Computed values

Formula & Case & Functional & Remark & Transition level below conduction band (+1/-1) [eV] \\
\hline
one F atom replacing one O atom in amorphous Ga-Zn oxide (Ga:Zn atomic ratio 2:1) & O site, d(Ga–O) = 1.80, 1.84 Å and d(Zn–O) = 2.13 Å in the defect-free cell & r²SCAN & a learned potential made the glass; not checked against measurements; one site in one model; the ion has left its site, so it's more like an interstitial near a neutral vacancy & -0.39 \\